orthorhombic LaAg₂Zn₂ (space group Fmmm) | GAM (remark: doubtful: it relaxed to a cell whose proportions differ from the given one's by over 8%) | density of states within about 0.4 eV of the Fermi level 0.890 states/eV per atom
Sn2SiGe4C (space group Cm) | HSE06 | density of states within about 0.4 eV of the Fermi level 0.085 states/eV per atom
tetragonal Sc₂TiMgN (space group P4/mmm) | PBEsol | density of states within about 0.4 eV of the Fermi level 0.799 states/eV per atom | highest zone-centre vibration of the computed cell 505.0 cm⁻¹
tetragonal ZrNi₂B₂ (space group I4/mmm) | PBEsol | density of states within about 0.4 eV of the Fermi level 0.565 states/eV per atom | highest zone-centre vibration of the computed cell 680.8 cm⁻¹
tetragonal Zr₄Hf₃TiGe₄ (space group I4̄2m) | r²SCAN+SOC | density of states within about 0.4 eV of the Fermi level 0.684 states/eV per atom
monoclinic Ti₄MoWAl₆ (space group C2/m), +1.6% [010] uniaxial strain, lateral dimensions fixed | optB88-vdW | density of states within about 0.4 eV of the Fermi level 0.624 states/eV per atom
V (space group Pm-3n) | HISS | density of states within about 0.4 eV of the Fermi level 0.709 states/eV per atom | highest zone-centre vibration of the computed cell 380.5 cm⁻¹
MoNi3Al2 (space group P4/mmm) | optPBE-vdW | density of states within about 0.4 eV of the Fermi level 0.700 states/eV per atom
orthorhombic NaLi₂Se₉ (space group Imm2) | PBEsol+D3(BJ) | density of states within about 0.4 eV of the Fermi level 0.298 states/eV per atom
monoclinic Co₂RuAl₂ (space group C2/m) | LDA | density of states within about 0.4 eV of the Fermi level 0.929 states/eV per atom | spin polarisation near the Fermi level -33.09 % | largest spin moment on one atom 1.181 μB
monoclinic BaCaCu₂AsP (space group C2/m) | PBEsol | density of states within about 0.4 eV of the Fermi level 0.186 states/eV per atom
PdAgSn4 (space group P4/mmm) | WC | density of states within about 0.4 eV of the Fermi level 0.469 states/eV per atom
monoclinic Nb₃VSe₁₀ (space group Pm) | LDA | density of states within about 0.4 eV of the Fermi level 0.273 states/eV per atom
Ti₃C₂Ge MAX phase, (0001) plane strained biaxially by -1.6% | r²SCAN+SOC | density of states within about 0.4 eV of the Fermi level 0.307 states/eV per atom | energy relative to the unstrained cell 8.601 meV/atom | mean in-plane stress, positive in tension -7.104 GPa
Ba4Pd2CuAuP4 (space group Imm2) | HSE06 | density of states within about 0.4 eV of the Fermi level 0.205 states/eV per atom
eta-AuSn₄ (space group Ccce) | HSE06 | density of states within about 0.4 eV of the Fermi level 0.373 states/eV per atom
rhombohedral Mo₃PdSe₈ (space group R3̄) | r2SCAN | density of states within about 0.4 eV of the Fermi level 0.299 states/eV per atom | spin polarisation near the Fermi level -45.92 % | shear modulus (Hill average) 53.24 GPa | Young's modulus (Hill average) 135.6 GPa | highest zone-centre vibration of the computed cell 217.5 cm⁻¹ | largest spin moment on one atom 1.631 μB
orthorhombic Hf₂ZrGa₃Al₆ (space group Fmmm), (001) plane strained biaxially by +1.6%, remaining dimensions unchanged | r²SCAN+SOC | density of states within about 0.4 eV of the Fermi level 0.288 states/eV per atom | energy relative to the unstrained cell 8.009 meV/atom | mean in-plane stress, positive in tension 4.481 GPa
trigonal Zr₆C (space group P3̄1m) | BEEF-vdW | density of states within about 0.4 eV of the Fermi level 1.044 states/eV per atom
monoclinic Cd₆Se₂Te₃S (space group C2) | TASK | density of states within about 0.4 eV of the Fermi level 0.103 states/eV per atom
monoclinic La₂AsTe (space group C2/m) | HSE06 | density of states within about 0.4 eV of the Fermi level 0.341 states/eV per atom
monoclinic Ca₄Co₄BCSi₂ (space group C2/m) | HSE06 | density of states within about 0.4 eV of the Fermi level 0.318 states/eV per atom | highest zone-centre vibration of the computed cell 938.1 cm⁻¹
Ta3P5 (space group Cmcm), +3% biaxial strain in the (010) plane | vdW-DF-cx | density of states within about 0.4 eV of the Fermi level 0.508 states/eV per atom
monoclinic La₃Y₂LuSb₃P₃ (space group Cm) | optB88-vdW | density of states within about 0.4 eV of the Fermi level 0.200 states/eV per atom